clean Ru(0001) surface, reaction AlEt3 → AlEt2* + Et* (AlEt3 = triethylaluminium) at a full inhibitor layer of butanethiol (bound by BuSH → C4H9S* + ½ H2; 5.7 per nm²), less one molecule per cell,, 1.57 nm² supercell / rev-vdW-DF2//r²SCAN+rVV10 (remark: not checked against measurements; the top may be a constrained point on the way into the layer) / apparent activation energy relative to the separated reactants: 0.41 eV
ZnO(0001) (wurtzite, hydroxylated, bridging OH 5.6/nm²), reaction O-H* + MoCl5 → O-MoCl4* + HCl, 1.08 nm² supercell / r²SCAN+rVV10 (remark: the polar slab has an unscreened field; the saddle may be that of another motion) / H–Cl separation at the saddle point for the bond that forms: 1.29 Å / Mo–O separation at the saddle point for the bond that forms: 1.68 Å / O–H separation at the saddle point for the bond that breaks: 2.62 Å / lower bound on the magnitude of the imaginary vibrational frequency at the transition state: 133 1/cm